AsMgPt in #216 | HSE | heat of formation -0.7 eV/atom
AlAs3NSb3 in #8 | r²SCAN (remark: doubtful: it relaxed to a cell whose proportions differ from the given one's by over 8%) | heat of formation 0.1 eV/atom
Cl4S3Sc4Se in #42 | r2SCAN+rVV10 | heat of formation -2.3 eV/atom
C4Mo3Zr in #139 | r²SCAN | heat of formation -0.2 eV/atom
CoCu7 in Fm-3m | TM (remark: not the ground state) | heat of formation 0.1 eV/atom
Se4Te4VW3 in #25 | HSE (remark: doubtful: it includes the strain energy of another functional's geometry) | heat of formation -0.4 eV/atom
LiIrSe2 in P-3m1 | RPA@r2SCAN | heat of formation -0.7 eV/atom
Ga2GeLi in #123 | HSE (remark: doubtful: it includes the strain energy of another functional's geometry) | heat of formation -0.1 eV/atom
Fr2TlIn3Cl6 in Amm2 | GGA-PBEsol | heat of formation -1.2 eV/atom
CN2O2Y2 in #164 | GGA-PBEsol | heat of formation -2.3 eV/atom
KNaZn2Bi2 in P4mm | r2SCAN+SOC | heat of formation -0.3 eV/atom
DyNi4Sn in Cmmm | GGA-PBEsol | heat of formation -0.4 eV/atom